Calculated properties

r2SCAN+D3(BJ) predicts that tantalum disulphide [R3̄m, No. 166] (external pressure of 2 GPa) has a reflectance at 589 nm of 40.23 %, an optical constant n at 589 nm of 1.674, an extinction coefficient k at 589 nm of 2.013, an optical constant n at 193 nm of 2.777 and an extinction coefficient k at 193 nm of 2.000.